According to PBEsol, fergusonite LaNbO4 (C2/c) (+1.5% shear strain between [100] and [010]) (remark: doubtful) has a hole effective mass mh* harmonically averaged over directions of 1.912 m_0.
According to WC, trigonal Fe₂SrBa₃Se₉ (P3m1, no. 156) (external pressure of 6 GPa) (remark: not the ground state) has a calculated bandgap of 0.0 eV.
According to r2SCAN, orthorhombic BiInZr₄ (Cmmm, no. 65) ((100) in-plane biaxial strain of +3%) has an average DOS within approximately ±0.2 eV of the Fermi level of 0.608 states/eV per atom, an elastic strain energy of 21.33 meV atom⁻¹ and an average in-plane stress (tensile positive) of 4.646 GPa.
According to PBEsol, Pt2PdCo3 (P3m1) has a cell volume per atom of 13 Å³ per atom.
According to r2SCAN, orthorhombic RuUB₄ (Cmmm, no. 65) (+1% strain applied along the [001] axis) has a lattice parameter a of 7.276 Å, a lattice constant b of 9.341 Å, a c-axis length of 3.552 Å, a mass per unit volume of 10.52 g/cm^3, an average nearest-neighbor distance ⟨dNN⟩ of 1.973 Å and a shortest U–neighbor distance in the first coordination shell of 2.627 Å.
At the SevenNet-0 (machine-learned potential) level, orthorhombic NiPd₃Fe₃Mn (Pmm2, no. 25) (remark: without LO-TO splitting) shows a maximum zone-center phonon frequency (no LO-TO splitting) of 217 cm⁻¹.
At the PBEsol+DMFT level, tetragonal Pd₁₂Pt₃Fe (P4/mmm, no. 123) (with the lattice vectors of FePt₃Ni₁₂) shows a largest lasting magnetic moment of any d shell in the paramagnetic regime of 2.541 Bohr magnetons and a maximum equal-time d-shell moment of 2.755 Bohr magnetons.
According to PBEsol+DMFT, tetragonal Pd₅Fe (P4/mmm, no. 123) has a calculated bandgap of 0.0 eV.
At the vdW-DF-C09 level, trigonal Mo₃W₂Nb₄ (P3̄m1, no. 164) (remark: doubtful: it includes the strain energy of another functional's geometry) shows a formation energy per atom of -0.1 eV per atom.
At the HSE06 level, trigonal Ta₂FeBa₃O₉ (P3̄m1, no. 164) ((0001) in-plane biaxial strain of -1.5%) shows a net magnetization of 0.3 μB per atom.
According to optB86b-vdW, cubic Pt₂Si (diplatinum silicide) (Fm3̄m, no. 225) has a wavenumber of the lowest-lying optical phonon at the Brillouin zone centre (negative if imaginary) of 157.7 cm⁻¹.
According to vdW-DF-C09, NbMoB (Cmcm) has an average DOS within approximately ±0.2 eV of the Fermi level of 0.415 states/eV per atom.
At the r2SCAN+D3(BJ) level, monoclinic Bi₂Sc₂Sb₂Se₉ (Cm, no. 8) shows a mass per unit volume of 6.003 g/cm^3, an average nearest-neighbor distance ⟨dNN⟩ of 2.722 Å, a lattice parameter a of 19.63 Å, a lattice constant b of 3.966 Å, a c-axis length of 13.52 Å and a conventional-cell β of 129.8 deg.
At the vdW-DF2 level, Ga2ScAlO6 (C2/m) (on the lattice of Lu2ScAlO6) shows a conduction-band effective mass of 0.28 m_0.
According to PBEsol, trigonal Ta₄Sb₂AsP (P3̄m1, no. 164) (with the lattice vectors of Hf₄Sb₂AsP) has an elastic stiffness coefficient c33 of 132.9 GPa, an elastic stiffness coefficient c44 of 58.44 GPa, a Poisson's ratio (Voigt–Reuss–Hill average) of 0.343, a longitudinal sound speed in the polycrystalline material of 3.704 km s⁻¹, a transverse sound velocity vt of the polycrystalline aggregate of 1.809 km s⁻¹ and a Debye temperature ΘD from the average sound velocity of 220.9 K.
According to r2SCAN, tetragonal Ga₃PAs₂ (I4̄m2, no. 119) has a lattice parameter a of 3.959 Å, a c-axis length of 16.77 Å, a mass per unit volume of 4.928 g/cm^3 and an average nearest-neighbor distance ⟨dNN⟩ of 2.414 Å.